{"formula": "amorphous Si3N4 with surface densities of 4.3 NH2 and 4.3 NH per nm²", "case": "reaction CHO2* + H2 → HCOOH + H* at a full inhibitor layer of HCOOH (bound by HCOOH + NH2* → CHO2* + NH3; 4.3 per nm²), 1.16 nm² cell, gas at 10 Pa", "xc": "transition-state theory on r2SCAN+rVV10", "remark": "this method missed its lab check on layers' densities and losses; its edge-sharing tetrahedra may be unusually reactive; one patch of a glass that a learned potential made; the loss may only thin the layer; the slab has a lower form", "log10 of the site-normalised net rate (s⁻¹) at 150 °C, parallel reactions not considered": -20.8, "log10 of the site-normalised net rate (s⁻¹) at 250 °C, parallel reactions not considered": -16.4, "log10 of the site-normalised net rate (s⁻¹) at 350 °C, parallel reactions not considered": -13.4, "log10 of the site-normalised net rate (s⁻¹) at 450 °C, parallel reactions not considered": -11.2}
{"formula": "bare (0001) face of ruthenium", "case": "reaction HexSH → C6H13S* + H* (by C-H scission; HexSH = hexanethiol), 1.01 nm² cell, gas at 10 Pa", "xc": "transition-state theory on r2SCAN+rVV10", "remark": "this method missed its lab check on sticking probabilities; a lower path may exist; assumes that the H is carried off; with estimated vibrations", "log10 of the site-normalised net rate (s⁻¹) at 150 °C, parallel reactions not considered": 4.3, "log10 of the site-normalised net rate (s⁻¹) at 250 °C, parallel reactions not considered": 4.3, "log10 of the site-normalised net rate (s⁻¹) at 350 °C, parallel reactions not considered": 4.3, "log10 of the site-normalised net rate (s⁻¹) at 450 °C, parallel reactions not considered": 4.3}